Calculated properties

Crystal, Case, Method, Remark, Result
amorphous In-Zn oxide (In:Zn = 1:2), "O atom (bonded to 2 In and 1 Zn; 2.58 Å from the defect) at interstitial H (charge -1; as H on metal; nearest metals Zn at 1.7 Å, Zn at 2.0 Å, In at 2.0 Å, In at 2.8 Å and Zn at 3.3 Å)", r2SCAN, such values missed their lab check; a learned potential made the glass; it may ionize in a larger cell; usually not the lowest form at this charge, quadrupole coupling C_Q of ¹⁷O 4.04 MHz; field-gradient asymmetry η 0.53
amorphous ternary oxide containing indium and zinc in a mole ratio of 2 to 1, "O atom (bonded to 3 In and 1 Zn; 3.73 Å from the defect) at interstitial H (charge -1; as a hydroxyl; nearest metals In at 2.5 Å, Zn at 2.5 Å, In at 2.6 Å, In at 2.7 Å and In at 3.0 Å)", HSE06 on r2SCAN geometries, "such values missed their lab check; a learned potential made the glass; it may ionize in a larger cell; metals trap two of the electrons, and in HSE06 such forms are almost never as stable as charge +1", quadrupole coupling C_Q of ¹⁷O 2.41 MHz
amorphous ternary oxide containing indium and gallium in a mole ratio of 1 to 2, "O atom (bonded to 2 In and 1 Ga; 3.06 Å from the defect) at interstitial H (charge -1; as a hydroxyl; nearest metals Ga at 2.5 Å, Ga at 2.6 Å, In at 2.6 Å, Ga at 2.8 Å and In at 2.8 Å)", LAK on r2SCAN geometries, "such values missed their lab check; a learned potential made the glass; metals trap two of the electrons, and in HSE06 such forms are almost never as stable as charge +1; includes a lasting rearrangement of the glass", quadrupole coupling C_Q of ¹⁷O 5.82 MHz
amorphous Ga-Zn oxide (Ga:Zn = 2:1), "O atom (neighbours Ga at 1.85 Å (which has 4 O), Ga at 1.87 Å (4 O), Ga at 1.92 Å (4 O); 3.99 Å from the defect) at an O vacancy (charge +2; the missing O was bonded to 2 Ga and 1 Zn; nearest metals Ga at 2.1 Å, Zn at 2.1 Å, Ga at 2.5 Å, Zn at 2.8 Å and Ga at 3.1 Å)", HSE06 on r2SCAN geometries, such values missed their lab check; a learned potential made the glass; includes a lasting rearrangement of the glass, quadrupole coupling C_Q of ¹⁷O 5.73 MHz; field-gradient asymmetry η 0.33
amorphous Ga-Zn oxide (Ga:Zn = 1:1), "O atom (bonded to 2 Ga and 1 Zn at 1.82 to 1.95 Å), defect-free, quenched sample 3", r2SCAN with semicore states, such values missed their lab check; a learned potential made the glass, quadrupole coupling C_Q of ¹⁷O 4.03 MHz
amorphous In-Ga-Zn oxide (In:Ga:Zn = 1:4:1), "O atom (bonded to 2 Ga and 2 Zn at 1.86 to 2.14 Å), defect-free, quenched sample 6", r2SCAN with semicore states, such values missed their lab check; a learned potential made the glass, quadrupole coupling C_Q of ¹⁷O 3.31 MHz
amorphous In-Ga-Zn-O (In:Ga:Zn = 2:3:1), "O atom (bonded to 1 In, 2 Ga and 1 Zn at 1.94 to 2.24 Å), non-defective cell, melt-quench realization 5", r2SCAN with semicore states, such values missed their lab check; a learned potential made the glass, quadrupole coupling C_Q of ¹⁷O -1.00 MHz
amorphous In-Ga-Zn-O (In:Ga:Zn = 3:1:1), "O atom (bonded to 3 In at 2.04 to 2.10 Å), non-defective cell, melt-quench realization 6", LAK on r2SCAN geometries, such values missed their lab check; a learned potential made the glass, quadrupole coupling C_Q of ¹⁷O 5.05 MHz
amorphous In-Ga-Zn oxide (In:Ga:Zn = 3:2:1), "O atom (bonded to 1 In, 1 Ga and 2 Zn at 1.87 to 2.16 Å), defect-free, quenched sample 4", LAK on r2SCAN geometries, such values missed their lab check; a learned potential made the glass, quadrupole coupling C_Q of ¹⁷O 2.37 MHz
amorphous ternary oxide containing indium and gallium in a mole ratio of 2 to 1, "O atom (bonded to 4 In; 3.71 Å from the defect) at interstitial H (charge -1; as a hydroxyl; nearest metals Ga at 2.3 Å, In at 2.4 Å, In at 2.5 Å, In at 2.7 Å and In at 2.8 Å)", r2SCAN, "such values missed their lab check; a learned potential made the glass; it may ionize in a larger cell; metals trap two of the electrons, and in HSE06 such forms are almost never as stable as charge +1", quadrupole coupling C_Q of ¹⁷O 1.61 MHz; field-gradient asymmetry η 0.85
amorphous ternary oxide containing gallium and zinc in a mole ratio of 1 to 5, "O atom (bonded to 1 Ga and 2 Zn; 3.09 Å from the defect) at an O vacancy (charge 0; the missing O was bonded to 1 Ga and 3 Zn; nearest metals Zn at 1.4 Å, Zn at 1.8 Å, Zn at 1.9 Å, Ga at 3.0 Å and Zn at 3.4 Å)", r2SCAN, such values missed their lab check; a learned potential made the glass; includes a lasting rearrangement of the glass, quadrupole coupling C_Q of ¹⁷O -4.41 MHz; field-gradient asymmetry η 0.86
Ga₂O₃ with an amorphous structure, "O atom (bonded to 3 Ga; 3.55 Å from the defect) at interstitial H (charge -1; as a hydroxyl; nearest metals Ga at 2.4 Å, Ga at 2.4 Å, Ga at 2.6 Å, Ga at 2.6 Å and Ga at 2.6 Å)", HSE06 on r2SCAN geometries, such values missed their lab check; a learned potential made the glass; metals trap two of the electrons; includes a lasting rearrangement of the glass, quadrupole coupling C_Q of ¹⁷O 5.05 MHz
amorphous ternary oxide containing gallium and zinc in a mole ratio of 5 to 1, "O atom (bonded to 2 Ga and 1 Zn at 1.81 to 2.27 Å), non-defective cell, melt-quench realization 7", r2SCAN with semicore states, "such values missed their lab check; a learned potential made the glass; the sign means little, as η is near 1", quadrupole coupling C_Q of ¹⁷O -4.66 MHz
amorphous In-Ga-Zn oxide (In:Ga:Zn = 1:3:6), "O atom (bonded to 4 Zn at 1.95 to 2.12 Å), defect-free, quenched sample 7", LAK on r2SCAN geometries, such values missed their lab check; a learned potential made the glass, quadrupole coupling C_Q of ¹⁷O 4.16 MHz
amorphous ternary oxide containing indium and gallium in a mole ratio of 1 to 5, "O atom (bonded to 3 Ga; 3.17 Å from the defect) at an O vacancy with two H 3.9 and 4.1 Å away (charge 0; as two H on metals; the missing O was bonded to 3 Ga; the metals nearest to the vacant site are Ga at 2.1 Å, Ga at 2.1 Å, Ga at 2.8 Å, Ga at 2.9 Å and Ga at 2.9 Å)", r2SCAN, such values missed their lab check; a learned potential made the glass; includes a lasting rearrangement of the glass, quadrupole coupling C_Q of ¹⁷O 6.35 MHz; field-gradient asymmetry η 0.13
amorphous In-Ga-Zn oxide (In:Ga:Zn = 2:1:3), "O atom (bonded to 1 In and 2 Zn; to 1 In and 3 Zn without the defect; 3.05 Å from the defect) at an O vacancy holding one H (charge +1; as H on metal; the missing O was bonded to 2 In and 2 Zn; nearest metals Zn at 2.0 Å, In at 2.3 Å, In at 2.3 Å, Zn at 3.0 Å and Zn at 3.1 Å)", LAK on r2SCAN geometries, such values missed their lab check; a learned potential made the glass, quadrupole coupling C_Q of ¹⁷O 4.76 MHz
amorphous In-Ga-Zn oxide (In:Ga:Zn = 1:2:1), "O atom (bonded to 2 Ga and 1 Zn; 2.74 Å from the defect) at an O vacancy holding one H (charge +1; as H on metal; the missing O was bonded to 1 In and 2 Ga; nearest metals Ga at 1.7 Å, In at 2.7 Å, Ga at 2.9 Å, Ga at 3.0 Å and Zn at 3.1 Å)", HSE06 on r2SCAN geometries, such values missed their lab check; a learned potential made the glass, quadrupole coupling C_Q of ¹⁷O -4.80 MHz
low-density non-crystalline InGaZnO₄ (mass density 4.75 g/cm³), "O atom (bonded to 2 Ga and 1 Zn; 3.58 Å from the defect) at interstitial H (charge +1; as a hydroxyl; nearest metals Ga at 2.4 Å, Zn at 2.6 Å, In at 2.7 Å, Ga at 3.2 Å and Zn at 3.3 Å)", HSE06 on r2SCAN geometries, "such values missed their lab check; a learned potential made the glass; includes a lasting rearrangement of the glass; the sign means little, as η is near 1", quadrupole coupling C_Q of ¹⁷O 4.66 MHz
amorphous ternary oxide containing indium and zinc in a mole ratio of 5 to 1, "O atom (bonded to 3 In and 1 Zn; 3.29 Å from the defect) at an O vacancy (charge +2; the missing O was bonded to 4 In; nearest metals In at 2.3 Å, In at 2.7 Å, In at 2.7 Å, In at 2.8 Å and In at 3.4 Å)", LAK on r2SCAN geometries, such values missed their lab check; a learned potential made the glass, quadrupole coupling C_Q of ¹⁷O 3.31 MHz
amorphous In-Ga-Zn-O (In:Ga:Zn = 4:1:1), "O atom (bonded to 1 In, 1 Ga and 1 Zn; 3.33 Å from the defect) at an O vacancy holding one H (charge -1; as H on metal; the missing O was bonded to 2 In, 1 Ga and 1 Zn; nearest metals Zn at 2.0 Å, In at 2.2 Å, In at 2.3 Å, Ga at 2.5 Å and Ga at 3.3 Å)", r2SCAN, "such values missed their lab check; a learned potential made the glass; it may ionize in a larger cell; metals trap two of the electrons, and in HSE06 such forms are almost never as stable as charge +1", quadrupole coupling C_Q of ¹⁷O 5.15 MHz; field-gradient asymmetry η 0.50
amorphous ternary oxide containing gallium and zinc in a mole ratio of 1 to 2, "O atom (bonded to 1 Ga and 2 Zn; 2.81 Å from the defect) at interstitial H (charge -1; as a hydroxyl; nearest metals Zn at 2.4 Å, Zn at 2.4 Å, Zn at 2.7 Å, Zn at 2.9 Å and Ga at 3.3 Å)", LAK on r2SCAN geometries, "such values missed their lab check; a learned potential made the glass; metals trap two of the electrons, and in HSE06 such forms are almost never as stable as charge +1; includes a lasting rearrangement of the glass", quadrupole coupling C_Q of ¹⁷O 3.51 MHz